DFT results

At the DFT-r2SCAN level, Ag2PAsO6 (space group P-1) shows a minimum optical phonon frequency ω_min at the Γ point (imaginary modes negative) of 25.05 cm^-1, an average high-frequency dielectric constant of 4.068 and a long-wavelength index of refraction (isotropic average) of 2.017. According to MACE-MPA-0 (machine-learned potential), orthorhombic VRuPtAu (space group Pmmm, orthorhombic) (-1.5% (100) biaxial strain) has a minimum optical phonon frequency ω_min at the Γ point (imaginary modes negative) of 71.14 cm^-1. According to DFT-PBEsol, trigonal V₄As₂CN (space group P3̄m1, trigonal) has a bulk modulus of 222 GPa. According to PET-MAD-S 1.6 (machine-learned potential), trigonal ordered In₀.₅Al₀.₅N (space group P3m1, trigonal) ([0001] axis strained uniaxially by +1%) has a cell volume per atom of 12.9 Å³/atom. Measurements on unstrained MgWO4 (wolframite, P2/c) find a band gap of 4.06 eV (direct, optical absorption). According to DD-r2SCANH, wolframite-type MgWO₄ (space group P2/c, monoclinic) (+1.6% (001) biaxial strain) has a calculated VBM–CBM gap of 5.85 eV. According to DFT (LDA), cubic ScRhS (space group F4̄3m, cubic) has a G_VRH of 37.25 GPa, a VRH Young's modulus of 102.9 GPa, an elastic stiffness c11 of 179.1 GPa, an elastic stiffness c12 of 127.7 GPa, an elastic stiffness c44 of 47.79 GPa and a VRH Poisson's ratio of 0.382. At the DFT-r2SCAN level, orthorhombic ordered In₀.₅Ga₀.₅P₀.₅As₀.₅ (space group P222₁, orthorhombic) shows a cell volume per atom of 24.2 Å³/atom. According to r2SCAN-L, trigonal ZrSn₂Se₆ (space group P3̄m1, trigonal) has a CBM effective mass of 0.46 m₀.